{"formula": "film of tetragonal NbIr(100) on cubic GaP(110)", "xc": "r2SCAN+rVV10", "remark": "this method failed a lab check: work of separation", "ideal work of separation (W_sep) [J/m²]": 3.13}